Q: What does LDA give for CdHg3Te4 (P-43m) (remark: doubtful: it includes the strain energy of another functional's geometry)?
A: The enthalpy of mixing ΔH_mix from the F4̄3m end members CdTe and HgTe is 3.154 meV per atom.

Q: What does HSE06 give for YSc₂N₃ (Pmmm, #47)?
A: The calculated bandgap is 0.96 eV.

Q: What does MACE-MPA-0 (machine-learned potential) give for Na2BiSbO4 (C2)?
A: The ΔHf is -1.59 eV per atom.

Q: What does r2SCAN give for a neutral interstitial N atom (Nᵢ) in CoNi₃Si₈ (Cmmm, #65) (24-atom supercell, elemental reference states) (remark: doubtful: it includes the strain energy of another functional's geometry)?
A: The E_f is 2.14 eV.

Task: estimate the HSE06 result for the (101̄0) surface of In₆SbAs₂P₃ (P31m, #157) (t_film = 6.5 Å).
Answer: calculated minimum direct energy gap 1.913 eV

Task: estimate the r2SCAN result for the (112̄0) surface of PdAuCuSn₂ (P3m1, #156) (t_film = 6.7 Å).
Answer: D(E) averaged from about 0.2 eV below to about 0.2 eV above EF 0.428 states/eV per atom

Q: What does PBEsol give for Ta3C2P (R32)?
A: The mean atomic volume is 12.8 Å³ per atom.

Task: estimate the PET-OMat-S (machine-learned potential) result for In substituting for Mo in WMoTe4 (P-6m2) (1 in 4) (remark: doubtful: it includes the strain energy of another functional's geometry).
Answer: substitution energy E_sub 2.54 eV

Task: estimate the LAK result for a neutral missing Ge atom (V_Ge) (site 6 of 6) in Ge₆Si (C2/m, #12) (56-atom simulation cell, Si-rich chemical potentials) (remark: doubtful: it includes the strain energy of another functional's geometry).
Answer: E_f 2.90 eV

Q: What does PBEsol give for zincblende cadmium sulphide (F4̄3m, #216)?
A: The bulk modulus B0 is 61 GPa.
In experiments on CdS (hexagonal, P63mc), the bulk modulus is 59 GPa (polycrystal, 293 K).

Q: What does PBEsol give for Al₂B₂Sb₃P (Fmm2, #42)?
A: The calculated bandgap is 0.00 eV.

Task: estimate the r2SCAN+D3(BJ) result for the (10-10) surface of 4H-Ge (P63/mmc) (13.9 Å film, hydrogen-capped) (remark: doubtful: it includes the strain energy of another functional's geometry).
Answer: surface energy referenced to the bulk and molecular H₂ 0.420 J m-2

Q: What does PBE give for the (001) surface of Ag₂Ni₃Sn₂ (C2/m, #12) (t_film = 10.0 Å)?
A: The work function is 4.01 eV.

Q: What does vdW-DF2 give for a nanosheet of SnPtS₂Se₂ (C2/m, #12) (2 ML)?
A: The energy of cleavage is 0.32 J m-2.

Task: estimate the PBE+D3(BJ) result for a sheet of Mo3S4Se2 (Cm) (1 layer).
Answer: CBM depth below vacuum 3.93 eV

Q: What does r2SCAN+rVV10 give for a nanosheet of InSbSeTe₂ (R3m, #160) (1-layer)?
A: The calculated minimum direct energy gap is 1.076 eV.

Q: What does PET-MAD-S 1.6+D3(BJ) (machine-learned potential) give for a sheet of InS (P63/mmc) (3 layers)?
A: The energy of cleavage is 0.32 J m-2.

Q: What does r2SCAN give for LaLu₅ScAlO₁₂ (Cm, #8)?
A: The ΔHf is -3.73 eV per atom.

Q: What does LDA give for the (11-20) surface of AgCrTe2 (R3m) (6.2 Å film) (remark: doubtful: it includes the strain energy of another functional's geometry)?
A: The surface energy per unit area is 0.54 J m-2.

Q: What does EAM (force field) give for the (110) surface of L10 NiCu (P4/mmm, #123) (t_film = 8.7 Å)?
A: The surface energy per unit area is 1.68 J m-2.

Task: estimate the PBE result for a neutral Al-on-La antisite in LaYAl2O6 (R32) (40-atom cell, from the pure elements) (remark: doubtful: it includes the strain energy of another functional's geometry).
Answer: E_f 4.49 eV

Q: What does r2SCAN give for ordered Sn₀.₁₂₅Ge₀.₁₂₅Si₀.₇₅O₂ (C2/m, #12)?
A: The orientationally averaged effective hole mass (harmonic average) is 1.305 m_e.

Q: What does PBE give for the (010) surface of ordered Co₂Hf₀.₅Zr₀.₅Si₂ (C2/m, #12) (t_film = 3.7 Å)?
A: The avg. NN distance rNN is 2.318 Å, the film thickness (nucleus to nucleus) is 2.487 Å and the shortest interatomic distance is 2.222 Å.

Task: estimate the rev-vdW-DF2 result for a Cl dopant on a Se site (Cl_Se) in 2H-tungsten diselenide (1/16 substitution).
Answer: lattice parameter a 3.285 Å, unit-cell parameter c 13.15 Å, avg. dopant–NN distance (3 neighbors) 2.514 Å and relative change in volume per atom -0.572 %

Task: estimate the PBE+D3(BJ) result for a neutral missing Te atom (V_Te) (site 1 of 6) in Bi₂InSbTe₆ (Cm, #8) (30-atom supercell, elemental reference states).
Answer: E_f 1.53 eV

Q: What does PBE give for a (001) slab of CoAl₆ (slab thickness of about 13 Å)?
A: The D(E) averaged from about 0.2 eV below to about 0.2 eV above EF is 0.443 states/eV per atom.

Q: What does PBEsol give for a (100) film of Ga2O3 (about 12 Å thick, with Al for the outermost Ga)?
A: The VBM depth below vacuum is 6.78 eV.

Task: estimate the r2SCAN result for ScAlN2 (Pmm2).
Answer: ΔHf -1.73 eV per atom

Task: estimate the HSE06@PBE result for thenardite (sodium sulphate) (Fddd, #70).
Answer: calculated minimum direct energy gap 6.787 eV

Task: estimate the r2SCAN result for a neutral interstitial H atom (Hᵢ) in ordered Nb₀.₅Ta₀.₅MoS₄ (P6̄m2, #187) (36-atom supercell, elemental reference states) (remark: doubtful: it includes the strain energy of another functional's geometry).
Answer: E_f -0.45 eV

Q: What does PBE give for TaSiC₂ (P3m1, #156)?
A: The lattice parameter a is 3.222 Å and the unit-cell parameter c is 11.02 Å.

Task: estimate the LDA result for Li2BiAsO6 (R3).
Answer: G_VRH 43.49 GPa, VRH Young's modulus 112.1 GPa, highest Gamma-point phonon wavenumber of the calculated cell 625.4 cm-1 and Poisson's ratio νH in the Hill approximation 0.289